Calculated properties

| Formula | Space group | System | Method | Workfunction [eV] |
|---|---|---|---|---|
| ordered Cu₂Cd₀.₅Zn₀.₅SnS₄ (102) surface | P-42m, #111 | half a layer of S termination above Cu₂ZnSnS₂ | r²SCAN | 5.45 |
| Cu₂CdIn₂Se₅ (100) surface | Cm, #8 | CuSe termination above InSe | r2SCAN+rVV10 | 5.56 |
| Ti₆AlSi (10-10) surface | P-6m2, #187 | TiSi termination above 2 Ti | r²SCAN | 3.99 |
| Ruddlesden–Popper La₄Co₃O₁₀ (010) surface | P2₁/c, #14 | half a layer of O termination above O, pattern: 1 of 2 that end so | r²SCAN | 4.67 |
| Ba₁₂V₄O₁₉ (001) surface | C2/m, #12 | half a layer of Ba₂O termination above Ba | r²SCAN | 1.76 |
| SrPt2 | Fd-3m | (111) surface, ending in half a plane of Pt over Sr | r²SCAN | 2.67 |
| DyMnB₄ (010) surface | Pbam, #55 | 2 B termination above Dy | r²SCAN | 4.33 |
| Ta₂V₃Si (10-10) surface | P6₃/mmc, #194 | half a layer of Si termination above 2 V | r²SCAN | 4.39 |
| Mn₃Co (011) surface | Immm, #71 | half a layer of Mn termination above Mn and Co | r²SCAN | 3.90 |
| W3CoB3 | Cmcm | (100) surface, ending in W3CoB3 over W3CoB3 | r²SCAN | 4.64 |
| Ca₃BiO₆ (11-20) surface | R-3, #148 | O termination above O | r²SCAN | 6.02 |
| Ca₂Pd₂Ge (111) surface | Fdd2, #43 | CaPd termination above Ca | r²SCAN | 2.96 |
| NiPt₃ (110) surface | Cmmm, #65 | 2 Pt termination above NiPt | r²SCAN | 5.43 |
| Zr₂Te₃ (0001) surface | R-3, #148 | half a layer of Zr termination above 3 Te | r2SCAN+rVV10 | 3.51 |
| RbYbS₂ (10-14) surface | R-3m, #166 | S termination above RbYb | r2SCAN+rVV10 | 4.58 |
| C₆H₁₈N₂O₆S₂Zn (110) surface | C2/c, #15 | H termination above C, O (out of HO), H (out of HO), Zn and S | r2SCAN+rVV10 | 4.74 |
| Hf₂Co₃Si₄ (001) surface | Pbcn, #60 | half a layer of Hf termination above Si | r²SCAN | 3.76 |
| Ta₃Ru₅B₂ (100) surface | P4/mbm, #127 | B termination above Ru | r²SCAN | 4.71 |
| TbPt₂Sn (10-10) surface | P6₃/mmc, #194 | half a layer of Sn termination above TbPt₂ | r²SCAN | 4.07 |
| La2Ga2Te | R-3m | (01-15) surface, ending in Ga over La | r2SCAN+rVV10 | 3.42 |
| SrCa₂LaIr (100) surface | P4/mmm, #123 | SrCa termination above CaLaIr | r²SCAN | 2.53 |
| ordered Ag₂Te₀.₅S₂.₅ (101) surface | I4/m, #87 | S termination above Ag, S and Ag | r²SCAN | 5.38 |
| beta-Y₅Mg₂₄ (211) surface | - | Mg termination above 2 Mg and 2 Mg | r²SCAN | 3.57 |
| Pd8Ge | I4/mmm | (100) surface, ending in half a plane of Pd2Ge over 3 Pd | r²SCAN | 4.87 |